Simulation summary

interface between MgIn and 3C-SiC(001); r2SCAN; γ_int: 1.75 J/m²
interface between V3Pt and O-terminated diamond(110); r2SCAN; γ_int: -3.15 J/m²
interface between Ni3Ge and Ge(110); r2SCAN; γ_int: 0.81 J/m²
interface between YSi and Si(111), with Se segregation; r2SCAN; γ_int: 0.35 J/m²
interface between Sb and 6H-SiC(0001); r2SCAN; γ_int: 1.51 J/m²
interface between TiGe2 and CdTe(001); r2SCAN; γ_int: 0.89 J/m²
NbSn2 on AlGaN2(10-10); r2SCAN; γ_int: 1.73 J/m²
interface between YSb and InAs(001); r2SCAN; γ_int: -0.04 J/m²